First-principles data

## Cd3Ba4Na(001) surface (Pmmm, orthorhombic)
r²SCAN results
surface energy: 0.39 J/m²

## MnLiCl3 (C2/m, monoclinic)
r²SCAN results
largest atomic moment: 4.44 μB
magnetisation: 0.00 T
lead of parallel spins over the best other order: -1 meV per magnetic atom

## As2TeSe2 (C2/m)
strained cells' stresses (r²SCAN+rVV10) results
longitudinal modulus, as AMSET was given it: 51 GPa

## alpha-quartz-type GaAsO4 (P3121)
Boltzmann equation in r²SCAN results
share of the lattice thermal conductivity that is tunnelling between modes at 300 K by the Boltzmann equation in r2SCAN: 8.14 %
ratio of the best direction's lattice thermal conductivity to the worst's at 300 K by the Boltzmann equation in r2SCAN: 1.80
lattice thermal conductivity in its worst direction at 300 K by the Boltzmann equation in r2SCAN: 3.32 W/(m K)
mean width of the phonons, as a share of their frequency, in r2SCAN at 300 K: 2.2 %
mean lattice thermal conductivity in r2SCAN at 300 K: 4.2 W/(m K)

## chalcopyrite copper aluminum disulfide
Boltzmann equation in r²SCAN results
share of the lattice thermal conductivity that is tunnelling between modes at 300 K by the Boltzmann equation in r2SCAN: 1.82 %
ratio of the best direction's lattice thermal conductivity to the worst's at 300 K by the Boltzmann equation in r2SCAN: 1.03
lattice thermal conductivity in its worst direction at 300 K by the Boltzmann equation in r2SCAN: 6.87 W/(m K)
mean width of the phonons, as a share of their frequency, at 300 K by the Boltzmann equation in r2SCAN: 2.40 %
mean lattice thermal conductivity at 300 K by the Boltzmann equation in r2SCAN: 7.02 W/(m K)

## Ni2Li2Si (R-3m, rhombohedral)
r²SCAN results
density: 4.73 g/cm³
energy above competing phases: 49 meV/atom
cohesive energy: 3.76 eV/atom
states at Fermi level: 0.38 per eV per atom

## AlTi4C2(130) surface (Cmcm, orthorhombic)
r²SCAN results
work function: 4.09 eV

## Er4BSe3 (Cmmm)
r²SCAN, with independent particles results
film's extinction coefficient k at 365 nm: 0.90
film's refractive index n at 365 nm: 2.57

## Mg2Zr (I4/mmm)
r²SCAN results
calculated band gap: 0.00 eV

## W5Ta (Cmmm, orthorhombic)
r²SCAN results
mean ε2 of the transitions between bands from 800 to 2500 nm: 31.9
mean absorption of a small sphere in water from 700 to 1350 nm: 4.4 μm² per μm³
mean absorption of a small sphere in water from 400 to 700 nm: 11.3 μm² per μm³

## Dy2GeI2 (R-3m, rhombohedral)
a calculation of effective masses (r²SCAN on HSE06+D3's structure, without spin-orbit coupling) results
mean hole mass: 0.74 mₑ
hole mass in the lightest direction: 0.53 mₑ
hole mass in the heaviest direction: 3.98 mₑ
density-of-states mass of the holes: 1.53 mₑ
holes' distance to the next band at their edge: 0.00 eV
holes' least distance to the next band, among the states near their edge: 0.00 eV

## Mn2WB4 (Immm, orthorhombic)
r²SCAN results
volume: 8.5 Å³ per atom

## CoVSb (F-43m, cubic)
r²SCAN results
ratio of the second-greatest to the greatest of the three principal plasma energies: 1
share of sunlight that a flat surface absorbs: 53 %
transmittance of daylight through a film 200 nm thick: 0.00 %
plasmonic quality −ε1/ε2 at 555 nm: 0.00
reflectance at 555 nm: 47 %
contrast of the reflectance between polarisations at 555 nm: 0 points

## α-Zn2BaAs2
strained cells' stresses (r²SCAN) results
longitudinal modulus, as AMSET was given it: 105 GPa

## Cu3Se2S(130) surface (Cmcm, orthorhombic)
r²SCAN results
surface energy: 0.43 J/m²

## Bi2SeS2 (R-3m, rhombohedral)
HSE06+D3 results
calculated least direct gap: 1.23 eV
density: 7.23 g/cm³
energy above competing phases: 52 meV/atom